Computed values

methylated amorphous SiO₂ as a model for SiOCH, with 2.8 Si–CH₃ nm⁻² and 1.4 OH nm⁻², (benzene)(1,3-cyclohexadiene)ruthenium adsorbed on a full inhibitor layer of acetic acid (bound by AcOH + OH* → C2H3O2* + H2O; 0.7 per nm²), 1.45 nm² cell by optB88-vdW//r²SCAN+rVV10 (remark: not checked against measurements; one patch of a glass that a learned potential made; the slab may have a lower form) -> molecular ΔE_ads (negative for binding) -0.79 eV
amorphous Si₃N₄, surface groups: 4.3 NH₂/nm² + 4.3 NH/nm², bis(acetylacetonato)dioxomolybdenum adsorbed on a full inhibitor layer of acetic acid (bound by AcOH + NH2* → C2H3O2* + NH3; 4.3 per nm²), less one molecule per cell,, 1.16 nm² cell by r²SCAN+rVV10 (remark: not checked against measurements; crowded by its periodic images; one patch of a glass that a learned potential made; the slab has a lower form) -> molecular ΔE_ads (negative for binding) -1.05 eV
bare W(110), H2O adsorbed on a full inhibitor layer of butanethiol (bound by BuSH → C4H9* + S* + ½ H2; 2.7 per nm²), 1.48 nm² cell by optB88-vdW//r²SCAN+rVV10 (remark: r2SCAN+rVV10 missed its lab check on layers' densities and losses; includes a rearrangement of the surface) -> molecular ΔE_ads (negative for binding) -0.56 eV
pristine Ru(0001), tricarbonyl(2,3-dimethylbutadiene)ruthenium adsorbed on a full inhibitor layer of butanal (bound by butanal → C4H7O* + ½ H2; 3.8 per nm²), less one molecule per cell,, 1.57 nm² cell by optB88-vdW//r²SCAN+rVV10 (remark: not checked against measurements; it binds more strongly between the inhibitors) -> molecular ΔE_ads (negative for binding) -0.70 eV